AM05 predicts that SrB$_2$C$_2$ (I4/mcm, #140) has a volume of 11.9 Å³/atom.
r²SCAN gives Fe$_2$TiTa$_5$ (P$\bar{4}$m2, #115) a volume of 15.8 Å³/atom.
r²SCAN+rVV10 gives Al$_2$AgNi$_3$Ti$_6$ (I4mm, #107) a volume of 14.7 Å³/atom.
PET-OMat-S (machine-learned potential) gives PbCa$_4$Te$_5$ (I4/mmm, #139) a volume of 33.4 Å³/atom.